Calculations on MgPdPtZr in F-43m, #216 with HSE03 yield a bulk modulus K of 144 GPa.
Calculations on AlGaSTeSe in P1, #1 with PBEsol yield a bulk modulus K of 29 GPa.
Calculations on SnNi₂Rh in P4/mmm, #123 with PBEsol yield a bulk modulus K of 201 GPa.
With SevenNet-0+D3(BJ) (machine-learned potential), we obtain for NbIO4F2 in P1 a bulk modulus K of 20 GPa.
With SevenNet-0 (machine-learned potential), we obtain for Ni2Sn in Fd-3m a bulk modulus K of 163 GPa.
With PBEsol, we obtain for CrMoV₂ in Fm-3m, #225 a bulk modulus K of 238 GPa.
Calculations on Al3P2As in Pmm2 with PET-OMAD-S (machine-learned potential) yield a bulk modulus K of 78 GPa.
With PET-MAD-S 1.6 (machine-learned potential), we obtain for In3GaAlP5 in R3m a bulk modulus K of 70 GPa.